[PET-OMat-S (machine-learned potential)] trigonal Zn3S2Se (space group #156), biaxial ε∥ = +1%, (0001) plane: energy relative to the unstrained cell = 1.755 meV/atom, mean in-plane stress, positive in tension = 1.296 GPa
[GFN1-xTB (tight binding)] trigonal Ge5Si3 (space group #156), [11-20] axis strained uniaxially by +1%: energy relative to the unstrained cell = 0.750 meV/atom, uniaxial stress, positive in tension = 1.004 GPa
[PET-MAD-S 1.6 (machine-learned potential)] hexagonal Ru7B3 (space group #186), biaxial ε∥ = +1%, (10-10) plane: energy relative to the unstrained cell = 2.764 meV/atom, mean in-plane stress, positive in tension = 3.900 GPa
[MACE-MPA-0 (machine-learned potential)] orthorhombic IrTiO4 (space group #65), [001] axis strained uniaxially by -1%: energy relative to the unstrained cell = 0.793 meV/atom, uniaxial stress, positive in tension = -2.191 GPa
[CHGNet 0.3.0 (machine-learned potential)] trigonal AlY2InN4 (space group #156), biaxial ε∥ = -1%, (0001) plane: energy relative to the unstrained cell = 1.445 meV/atom, mean in-plane stress, positive in tension = -1.474 GPa
[EAM (force field)] cubic W3Mo (space group #225), biaxial ε∥ = -2%, (001) plane: energy relative to the unstrained cell = 21.81 meV/atom, mean in-plane stress, positive in tension = -11.03 GPa
[PET-OMat-S (machine-learned potential)] monoclinic ZrHfCN (space group #6), +2% [010] uniaxial strain, lateral dimensions fixed: energy relative to the unstrained cell = 6.633 meV/atom, uniaxial stress, positive in tension = 8.445 GPa
[PET-OMAD-S (machine-learned potential)] B2 MgLa (space group #221), +1% biaxial strain in (110), no Poisson relaxation: energy relative to the unstrained cell = 1.434 meV/atom, mean in-plane stress, positive in tension = 0.764 GPa
[PET-MAD-S 1.6 (machine-learned potential)] monoclinic MoVTi2N4 (space group #8), biaxial ε∥ = +1.2%, (010) plane: energy relative to the unstrained cell = 3.433 meV/atom, mean in-plane stress, positive in tension = 4.843 GPa
[LDA] SnO, nanosheet, under an in-plane biaxial strain of +2%: energy relative to the unstrained cell = 7.196 meV/atom, mean in-plane stress, positive in tension = 1.561 N/m
[non-SCC DFTB (tight binding)] orthorhombic SiO2 (space group #74), +1.6% biaxial strain in (100), no Poisson relaxation: energy relative to the unstrained cell = 7.185 meV/atom, mean in-plane stress, positive in tension = 3.967 GPa
[PBEsol] tetragonal ZrO2 (space group #137), +2% [110] uniaxial strain, lateral dimensions fixed: energy relative to the unstrained cell = 5.910 meV/atom, uniaxial stress, positive in tension = 8.940 GPa
[PET-OMat-S (machine-learned potential)] trigonal Al6PAs2Sb3 (space group #156), biaxial ε∥ = +2.25%, (0001) plane: energy relative to the unstrained cell = 9.768 meV/atom, mean in-plane stress, positive in tension = 2.567 GPa
[r2SCAN] 2H-CuScO2, biaxial ε∥ = +2.4%, (10-10) plane: energy relative to the unstrained cell = 14.94 meV/atom, mean in-plane stress, positive in tension = 7.589 GPa
[rigid-ion Morse (force field)] trigonal Zn3MgO4 (space group #156), -2.25% biaxial strain in (10-10), no Poisson relaxation: energy relative to the unstrained cell = 11.62 meV/atom, mean in-plane stress, positive in tension = -7.390 GPa
[r2SCAN] WTiO4 (space group Cmmm), +2% biaxial strain in the (010) plane (remark: doubtful): energy relative to the unstrained cell = 16.52 meV/atom
[r2SCAN] monoclinic KH2PO3Te (space group #8), [010] axis strained uniaxially by +2.4%: energy relative to the unstrained cell = 1.037 meV/atom, uniaxial stress, positive in tension = 0.986 GPa
[PET-OMat-S (machine-learned potential)] tetragonal Fe7CuC2 (space group #123), biaxial ε∥ = -0.5%, (001) plane: energy relative to the unstrained cell = 0.674 meV/atom, mean in-plane stress, positive in tension = -2.030 GPa
[PET-MAD-S 1.6 (machine-learned potential)] rock-salt AgCl (space group #225), +1% biaxial strain in (001), no Poisson relaxation: energy relative to the unstrained cell = 1.306 meV/atom, mean in-plane stress, positive in tension = 0.951 GPa
[r2SCAN] TiHfS2Se2, nanosheet, under an in-plane biaxial strain of -0.8%: energy relative to the unstrained cell = 1.484 meV/atom, mean in-plane stress, positive in tension = -0.803 N/m
[vdW-DF] tetragonal GaIn3Te4 (space group #97), biaxial ε∥ = +1.5%, (001) plane: energy relative to the unstrained cell = 2.118 meV/atom, mean in-plane stress, positive in tension = 0.473 GPa
[PET-OMat-S (machine-learned potential)] cubic spinel Rh2CuO4, [110] axis strained uniaxially by -1.5%: energy relative to the unstrained cell = 0.846 meV/atom, uniaxial stress, positive in tension = -1.669 GPa
[LDA] KLiTe (space group P4/nmm), +3% biaxial strain in the (001) plane, other dimensions held: energy relative to the unstrained cell = 7.143 meV/atom, mean in-plane stress, positive in tension = 1.511 GPa
[PET-MAD-S 1.6+D3(BJ) (machine-learned potential)] AlB5N5P (space group Cm), +1.5% shear strain between [100] and [010]: energy relative to the unstrained cell = 1.247 meV/atom, shear stress = 2.616 GPa
[MACE-MPA-0 (machine-learned potential)] monoclinic Co8Si3Ge (space group #6), -3% [010] uniaxial strain, lateral dimensions fixed: energy relative to the unstrained cell = 11.50 meV/atom, uniaxial stress, positive in tension = -11.66 GPa
[SevenNet-0+D3(BJ) (machine-learned potential)] orthorhombic InAgAsCl (space group #24), biaxial ε∥ = -0.5%, (001) plane (remark: doubtful: it relaxed to a cell whose proportions differ from the given one's by over 8%): energy relative to the unstrained cell = 0.208 meV/atom, mean in-plane stress, positive in tension = -0.241 GPa
[PET-OMAD-S (machine-learned potential)] rhombohedral Zn2HgCdTe4 (space group #160), biaxial ε∥ = +1.5%, (0001) plane: energy relative to the unstrained cell = 3.332 meV/atom, mean in-plane stress, positive in tension = 1.112 GPa
[PBE+D3(BJ)] AlBNP (space group P-6m2), +1.5% biaxial strain in the (0001) plane, other dimensions held: energy relative to the unstrained cell = 11.20 meV/atom, mean in-plane stress, positive in tension = 8.332 GPa
[SevenNet-l3i5 (machine-learned potential)] hexagonal Co3GdB2 (space group #191), +3% [0001] uniaxial strain, lateral dimensions fixed: energy relative to the unstrained cell = 7.128 meV/atom, uniaxial stress, positive in tension = 6.824 GPa
[PET-OMat-S (machine-learned potential)] trigonal Fe2Mn (space group #164), -4.5% biaxial strain in (0001), no Poisson relaxation: energy relative to the unstrained cell = 31.87 meV/atom, mean in-plane stress, positive in tension = -17.49 GPa
[PBEsol] GaS, nanosheet, +1.5% in-plane uniaxial strain perpendicular to the shortest lattice vector, other dimensions fixed: energy relative to the unstrained cell = 1.412 meV/atom, uniaxial stress, positive in tension = 1.287 N/m
[PBEsol] O3-RhNaO2, biaxial ε∥ = -3%, (0001) plane: energy relative to the unstrained cell = 19.33 meV/atom, mean in-plane stress, positive in tension = -9.471 GPa